Computed values

| compound | space group | system | functional | remark | ΔE<sub>overall</sub> per atom removed [eV] |
|---|---|---|---|---|---|
| SnF<sub>4</sub>(001) slab | - | reaction Sn* + 4 F* + 4 Hacac(g) → Sn vacancy + Sn(acac)4(g) + 4 HF(g) at a top Sn atom (originally bonded to 6 F), surface area of 1.65 nm² per cell | r2SCAN+rVV10 | this method missed its lab check on which materials etch | 4.79 |
| F-terminated m-ZrO<sub>2</sub>(-111) (18.0 F nm⁻²) | - | reaction Zr* + 4 F* + 4 C2H6(g) → Zr vacancy + Zr(C2H5)4(g) + 4 HF(g) at a top Zr atom (originally bonded to already come out onto the surface, 6.4 Å from its site, and has 6 F), for a reconstructed variant of the surface, lateral cell area 1.33 nm² | RPBE//r2SCAN+rVV10 | r2SCAN+rVV10 missed its lab check on which materials etch; the surface has many rebuilt forms, and lower ones may exist; the surface is metastable, as it has a lower form | 11.25 |
| CuCl<sub>2</sub>(001) slab | - | reaction Cu* + 2 Cl* + DME(g) → Cu vacancy + CuCl2(DME)(g) (DME = 1,2-dimethoxyethane) at a top Cu atom (originally bonded to 4 Cl), surface area of 1.67 nm² per cell | rev-vdW-DF2//r2SCAN+rVV10 | not checked against measurements; a lower magnetic state may exist; its electronic state is in doubt | 2.02 |
| β-ZrF<sub>4</sub> (100) surface | - | reaction Zr* + 4 F* + 3 H2(g) → Zr vacancy + ZrH3F(g) + 3 HF(g) at a top Zr atom (originally bonded to 6 F), surface area of 1.54 nm² per cell | ωB97M-V//r2SCAN+rVV10 | r2SCAN+rVV10 missed its lab check on which materials etch | 10.21 |
| amorphous-phase HfO<sub>2</sub>, θ(F) = 6.7 nm⁻² | - | reaction Hf* + 4 F* + 3 Hhfac(g) → Hf vacancy + HfF(hfac)3(g) + 3 HF(g) at a top Hf atom (originally bonded to 5 F and 1 O), surface area of 1.19 nm² per cell | ωB97M-V//r2SCAN+rVV10 | r2SCAN+rVV10 missed its lab check on which materials etch; one patch of a glass that a learned potential made; the surface is metastable, as it has a lower form | 3.73 |
| fluorinated alpha-Al<sub>2</sub>O<sub>3</sub>(0001), 10.2 F/nm² | - | reaction Al* + 3 F* + 3 HCOOH(g) → Al vacancy + Al(HCOO)3(g) + 3 HF(g) at a top Al atom (originally bonded to 3 F and 3 O), for a reconstructed variant of the surface, lateral cell area 1.37 nm² | rev-vdW-DF2//r2SCAN+rVV10 | r2SCAN+rVV10 missed its lab check on which materials etch; the starting site has a lower form; the surface has many rebuilt forms, and lower ones may exist | 4.04 |
| δ-ZnCl<sub>2</sub> cut to expose its (100) plane | - | reaction Zn* + 2 Cl* + THF(g) → Zn vacancy + ZnCl2(THF)(g) at a top Zn atom (originally bonded to 4 Cl), surface area of 1.82 nm² per cell | r2SCAN+rVV10 | not checked against measurements | 1.72 |
| fluorinated bixbyite In<sub>2</sub>O<sub>3</sub>(111), F areal density 3.4 × 10¹⁴ cm⁻² | - | reaction In* + 3 F* + 2 NH3(g) → In vacancy + InF3(NH3)2(g) at a top In atom (originally bonded to 3 O and 3 F), surface area of 1.78 nm² per cell | RPBE//r2SCAN+rVV10 | not checked against measurements | 1.90 |
| bulk NiCl<sub>2</sub> crystal | R-3m | etch reaction NiCl2(s) + SMe2(g) → NiCl2(SMe2)(g) | HSE06-D3(BJ)//r2SCAN+rVV10 | only r2SCAN+rVV10 has a lab check's verdict | 1.39 |
| hexacoordinate site on the (01-12) face of GaF<sub>3</sub> | - | reaction Ga* + 3 F* + 2 Al(CH3)3(g) → Ga vacancy + GaF(CH3)2(g) + 2 AlF(CH3)2(g) at a top Ga atom (originally bonded to 6 F), surface area of 2.01 nm² per cell | HSE06-D3(BJ)//r2SCAN+rVV10 | r2SCAN+rVV10 missed its lab check on which materials etch | 1.45 |
| bulk BaF<sub>2</sub> crystal | Fm-3m | etch reaction BaF2(s) + HI(g) → BaFI(g) + HF(g) | ωB97M-V//r2SCAN+rVV10 | only r2SCAN+rVV10 has a lab check's verdict | 3.65 |
| amorphous AlOF | - | reaction Al* + 3 F* + 2 Sn(acac)2(g) → Al vacancy + AlF(acac)2(g) + 2 SnF(acac)(g) at a top Al atom (originally bonded to 4 F and 2 O), in a rebuilt form of the surface, 1.39 nm² cell | r2SCAN+rVV10 | this method missed its lab check on which materials etch; one site of one small amorphous model | 4.02 |
| CoCl2(10-14) | - | reaction Co* + 2 Cl* + en(g) → Co vacancy + CoCl2(en)(g) (en = ethylenediamine) at a top Co atom (originally bonded to 5 Cl), 1.49 nm² cell | rev-vdW-DF2//r2SCAN+rVV10 | not checked against measurements | 0.19 |
| (11-20) facet of α-AlF<sub>3</sub> | - | reaction Al* + 3 F* + 3 H2(g) → Al vacancy + AlH3(g) + 3 HF(g) at a top Al atom (originally bonded to 5 F), surface area of 1.39 nm² per cell | RPBE//r2SCAN+rVV10 | r2SCAN+rVV10 missed its lab check on which materials etch | 7.03 |
| bulk ScF<sub>3</sub> crystal | Pm-3m | etch reaction ScF3(s) + 2 HCOOH(g) → ScF(HCOO)2(g) + 2 HF(g) | HSE06-D3(BJ)//r2SCAN+rVV10 | only r2SCAN+rVV10 has a lab check's verdict | 3.23 |
| bulk YF<sub>3</sub> crystal | Pnma | etch reaction YF3(s) + 3 CH3OH(g) → Y(OCH3)3(g) + 3 HF(g) | rev-vdW-DF2//r2SCAN+rVV10 | only r2SCAN+rVV10 has a lab check's verdict | 5.81 |
| bulk MgCl<sub>2</sub> crystal | R-3m | etch reaction MgCl2(s) + 2 HBr(g) → MgBr2(g) + 2 HCl(g) | rev-vdW-DF2//r2SCAN+rVV10 | only r2SCAN+rVV10 has a lab check's verdict | 2.26 |
| bulk MgF<sub>2</sub> crystal | P42/mnm | etch reaction MgF2(s) + 2 NH3(g) → MgF2(NH3)2(g) | RPBE//r2SCAN+rVV10 | only r2SCAN+rVV10 has a lab check's verdict | 1.24 |
| fluorinated (110)-oriented rutile SnO<sub>2</sub> with a surface fluorine concentration of 9.3 atoms nm⁻² | - | reaction Sn* + 4 F* + 2 Sn(acac)2(g) → Sn vacancy + SnF2(acac)2(g) + 2 SnF(acac)(g) at a top Sn atom (originally bonded to 5 O and 1 F), surface area of 1.29 nm² per cell | HSE06-D3(BJ)//r2SCAN+rVV10 | r2SCAN+rVV10 missed its lab check on which materials etch; sensitive to the slab's thickness | 4.35 |
| bulk PbF<sub>2</sub> crystal | Fm-3m | etch reaction PbF2(s) + Hhfac(g) → PbF(hfac)(g) + HF(g) | RPBE//r2SCAN+rVV10 | only r2SCAN+rVV10 has a lab check's verdict | 1.16 |
| NiF<sub>2</sub>(110) slab | - | reaction Ni* + 2 F* + 2 CH4(g) → Ni vacancy + Ni(CH3)2(g) + 2 HF(g) at a top Ni atom (originally bonded to 5 F), surface area of 1.20 nm² per cell | ωB97M-V//r2SCAN+rVV10 | r2SCAN+rVV10 missed its lab check on which materials etch; another spin state is close in energy | 8.34 |
| bulk LiF | Fm-3m | etch reaction LiF(s) + 2 PMe3(g) → LiF(PMe3)2(g) | r2SCAN+rVV10 | - | 1.59 |
| bulk ZrF<sub>4</sub> crystal | C2/c | etch reaction ZrF4(s) + Hhfac(g) → ZrF3(hfac)(g) + HF(g) | RPBE//r2SCAN+rVV10 | only r2SCAN+rVV10 has a lab check's verdict | 0.61 |
| bulk CoO crystal | Fm-3m | etch reaction CoO(s) + 2 Hacac(g) → Co(acac)2(g) + H2O(g) | rev-vdW-DF2//r2SCAN+rVV10 | only r2SCAN+rVV10 has a lab check's verdict; another spin state is close in energy | 0.10 |